DFT results

[BEEF-vdW] Hf3Rh2PdAl3 in P-62m, (10-10) surface, 18.5 Å film: N(E) within ~0.2 eV of E_F = 0.661 states/eV per atom
[PBE0@PBE] ordered Sb₂Se₁.₅Te₁.₅, neutral Te vacancy (site 1 of 3) in a sheet, 20-atom simulation cell (remark: doubtful): conduction band minimum below the vacuum level = 4.16 eV
[r2SCAN meta-GGA] tetragonal Ca₄AgAu₃Pb₈ in I4̄2m: N(E) within ~0.4 eV of E_F = 0.442 states/eV per atom, ΔH_mix relative to CaAgPb₂ (P4/nmm) and CaAuPb₂ (P4/nmm) = -1.259 meV per atom
[r2SCAN meta-GGA] tetragonal YbNi₄As₂(001) surface in P4₂/mnm, film thickness 9.2 Å (remark: doubtful): N(E) within ~0.2 eV of E_F = 1.242 states/eV per atom
[DFT (PBEsol)] hexagonal WRh₃(101̄1) surface in P6₃/mmc, film thickness 15.9 Å: theoretical band-gap energy = 0.00 eV
[r2SCAN meta-GGA] orthorhombic FeRu₃Co₂Ni₂ in Fmm2 (remark: doubtful): cell volume per atom = 12.1 Å³ per atom
[rev-vdW-DF2] Cd4STe3 in Pmm2, Sb substituting for Cd (next to 4 Te), 1 in 16 (remark: doubtful: the moment doesn't fit the electron count, so bands are partly filled on this k-mesh): total magnetization of the cell = 0.586 μ_B, maximum atom-resolved spin moment = 0.133 μ_B
[r2SCAN meta-GGA] orthorhombic HfNi₇Mn₈ in Cmmm, intermediate defect pair: shortest Hf–Hf distance = 4.067 angstrom
[HSE06 hybrid DFT] orthorhombic HfV₆Ga₆ in Immm, neutral Hf antisite on the vanadium site (site 2 of 2), 26-atom simulation cell: N(E) within ~0.4 eV of E_F = 0.602 states/eV per atom
[r2SCAN+D3(BJ)-ATM] tetragonal Zr₆PtPd in I4/mmm (remark: doubtful: it includes the strain energy of another functional's geometry): heat of formation = -0.48 eV atom⁻¹
[HSE06 hybrid DFT] orthorhombic TaNb₂WP₄ in Pmm2, neutral Nb antisite on the W site, 32-atom simulation cell: N(E) within ~0.4 eV of E_F = 0.273 states/eV per atom
[r2SCAN meta-GGA] monoclinic ZrTi₄Ir in C2/m, Hf-for-Ti substitution (13-fold site), substitution level 1/24: substitution energy = 0.36 eV
[r2SCAN meta-GGA] cubic ScIrCoIn(110) surface in F4̄3m, film thickness 8.9 Å: γ_surf = 1.73 J/m^2
[r2SCAN meta-GGA] TiW2Mn in P4/nmm, (100) surface, 4.3 Å film (remark: doubtful): N(E) within ~0.2 eV of E_F = 1.004 states/eV per atom, electron spin polarization in an energy window around E_F = -30.04 %, maximum atom-resolved spin moment = 3.376 μ_B
[r2SCAN meta-GGA] trigonal Ga₂Al₂NP₃ in P3m1: harmonic mean of the directional hole effective masses = 0.344 m0
[HISS+SOC] rhombohedral ordered In₀.₅Ga₀.₅P(112̄0) surface in R3̄m, film thickness 9.9 Å: conduction band minimum below the vacuum level = 3.96 eV